## Ta2RuCoSi2 [R-3m, rhombohedral], (11-20) surface, 3.9 Å thick film
HSE06 hybrid DFT results
remark: doubtful: it includes the strain energy of another functional's geometry
surface energy γ: 2.05 J/m^2

## Cu2NiAsS4 [I-42m, tetragonal], (100) surface, 10.4 Å thick film
MACE-MPA-0 (machine-learned potential) results
surface energy γ: 0.43 J/m^2

## Sc3IrGa5 [P-62m, hexagonal], (10-10) surface, 11.4 Å thick film
DFT (PBEsol) results
surface energy γ: 1.66 J/m^2

## Y2ZrAs3 [I4/mmm], (110) surface, 11.3 Å film
HSEsol results
remark: doubtful: it includes the strain energy of another functional's geometry
surface energy γ: 0.73 J/m^2

## BaPtBi [P63/mmc], (11-20) surface, 4.7 Å film
r2SCAN meta-GGA results
surface energy γ: 0.48 J/m^2

## VPdAu [I4mm, tetragonal], (110) surface, 13.6 Å thick film
HSE06 hybrid DFT results
remark: doubtful: it includes the strain energy of another functional's geometry
surface energy γ: -0.21 J/m^2

## Mg3Y3Cu2Ga [P-62m], (10-10) surface, 19.3 Å film
HSE06 hybrid DFT results
remark: doubtful: it includes the strain energy of another functional's geometry
surface energy γ: 1.25 J/m^2

## RhCu3Ga3 [P6_3/m, hexagonal], (0001) surface, 8.2 Å thick film
DFT (PBEsol) results
surface energy γ: 1.23 J/m^2

## Cs4CaF5 [I4/m, tetragonal], (001) surface, 9.0 Å thick film
SevenNet-l3i5 (machine-learned potential) results
surface energy γ: 0.07 J/m^2

## Pd6Zn2B [Fm-3m], (111) surface, 18.3 Å film
BEEF-vdW results
remark: doubtful: it includes the strain energy of another functional's geometry
surface energy γ: 1.19 J/m^2

## ordered Nb2W2.5Mo0.5 [P4/mmm, tetragonal], (110) surface, 9.0 Å thick film
AM05 results
remark: doubtful: it includes the strain energy of another functional's geometry
surface energy γ: 3.23 J/m^2

## K2CuCoH6 [P-3m1], (11-20) surface, 8.3 Å film
DFT-LDA results
remark: doubtful: it includes the strain energy of another functional's geometry
surface energy γ: 0.49 J/m^2

## Y2Fe3Si [P6_3/mmc, hexagonal], (10-10) surface, 4.4 Å thick film
r2SCAN meta-GGA results
surface energy γ: 1.30 J/m^2

## SrSeO3 [P2_1/m, monoclinic], (100) surface, 12.6 Å thick film
DFT-LDA results
remark: doubtful: it includes the strain energy of another functional's geometry
surface energy γ: 0.72 J/m^2

## Au2AgZn4 [R-3m, rhombohedral], (0001) surface, 13.8 Å thick film
DFT (PBEsol) results
surface energy γ: 0.96 J/m^2

## TiNbSi4 [C2/m, monoclinic], (100) surface, 20.4 Å thick film
HSE12s results
remark: doubtful: it includes the strain energy of another functional's geometry
surface energy γ: 1.70 J/m^2

## InGaNAs [Cm, monoclinic], (010) surface, 3.7 Å thick film
HSE06 hybrid DFT results
remark: doubtful: it includes the strain energy of another functional's geometry
surface energy γ: 0.17 J/m^2

## chalcopyrite ZnGeN2, (110) surface, 4.8 Å thick film
HSE06 hybrid DFT results
surface energy γ: 1.90 J/m^2

## ZnO [I4/m, tetragonal], (110) surface, 5.8 Å thick film
vdW-DF2 results
remark: doubtful: it includes the strain energy of another functional's geometry
surface energy γ: 0.53 J/m^2

## Rb2ReCl6 [Fm-3m, cubic], (111) surface, 23.0 Å thick film
DFT (PBEsol) results
remark: not the ground state
surface energy γ: 0.07 J/m^2

## NiAu2Sn4 [C2/m, monoclinic], (110) surface, 7.7 Å thick film
HSE12s results
remark: doubtful: it includes the strain energy of another functional's geometry
surface energy γ: 0.74 J/m^2

## Ta2NiGe [P2_1/m, monoclinic], (001) surface, 13.1 Å thick film
MACE-MPA-0 (machine-learned potential) results
surface energy γ: 2.11 J/m^2

## Sr2PtH6 [Cmce, orthorhombic], (110) surface, 10.3 Å thick film
WC results
remark: doubtful: it includes the strain energy of another functional's geometry
surface energy γ: 0.65 J/m^2

## Cs2PdBi2 [Cmcm, orthorhombic], (010) surface, 22.7 Å thick film
HSE06 hybrid DFT results
surface energy γ: 0.13 J/m^2

## Al3PAs2 [Imm2, orthorhombic], (010) surface, 6.0 Å thick film
TPSS results
surface energy γ: 0.81 J/m^2

## Pb3Sn2Se2Te3 [C2/m], (100) surface, 19.1 Å film
HSE06 hybrid DFT results
remark: doubtful: it includes the strain energy of another functional's geometry
surface energy γ: 0.33 J/m^2

## Ga5PSb4 [Imm2], (100) surface, 6.3 Å film
r2SCAN meta-GGA results
surface energy γ: 0.61 J/m^2

## LuCu2Si2 [I4/mmm, tetragonal], (100) surface, 7.7 Å thick film
SevenNet-l3i5 (machine-learned potential) results
surface energy γ: 1.49 J/m^2

## KAgSe [P4/nmm], (100) surface, 8.9 Å film
HSEsol results
remark: doubtful: it includes the strain energy of another functional's geometry
surface energy γ: 0.37 J/m^2

## NiYb [Pnma, orthorhombic], (010) surface, 11.7 Å thick film
DFT-LDA results
remark: doubtful: it includes the strain energy of another functional's geometry
surface energy γ: 1.38 J/m^2

## PrSF [P4/nmm, tetragonal], (100) surface, 3.9 Å thick film
PBEsol+SOC results
surface energy γ: 0.57 J/m^2

## Pd8Al [I4/mmm], (001) surface, 7.7 Å film
HSE06 hybrid DFT results
remark: doubtful: it includes the strain energy of another functional's geometry
surface energy γ: 1.53 J/m^2